DFT results

Formula & Symmetry & Case & Theory & Remark & Bulk modulus [GPa] \\
\hline
AgAlNaS$_{4}$Tl & I$\bar{4}$ & - & PET-OMat-S (machine-learned potential) & - & 43 \\
NbIr$_{2}$Al$_{3}$ intermetallic & P4/mmm & - & PET-OMat-S (machine-learned potential) & - & 188 \\
titanium zirconium tin selenide (TiZrSnSe$_{6}$) & P312 & - & r²SCAN+rVV10 & - & 33 \\
TaNbMn$_{2}$Cr$_{2}$ intermetallic & Imm2 & - & PET-OMat-S (machine-learned potential) & - & 211 \\
CoZnAl2 & Cmcm & - & PBEsol & - & 118 \\
rubidium indium thallium selenide (RbIn$_{2}$TlSe$_{4}$) & P$\bar{6}$m2 & - & PET-OMAD-S (machine-learned potential) & - & 42 \\
C$_{20}$H$_{28}$Cl$_{2}$O$_{4}$ & P2$_{1}$/c & - & rVV10 & - & 13 \\
lanthanum manganese iridium phosphide (La$_{2}$MnIr$_{3}$P$_{4}$) & P$\bar{4}$m2 & - & PBEsol & - & 181 \\
Hf2TiCrN4 & Imma & Imma order with 62% unlike pairs & MACE-MPA-0 (machine-learned potential) & - & 219 \\
molybdenum arsenide (MoAs) & Cmcm & - & PBEsol & - & 201 \\
potassium nickel phosphide (K$_{4}$NiP$_{2}$) & R$\bar{3}$m & - & PET-OMat-S (machine-learned potential) & not the ground state & 18 \\
PtReS$_{3}$Se & P3m1 & - & rVV10 & doubtful: the cell is unstable against strain in DFT & 48 \\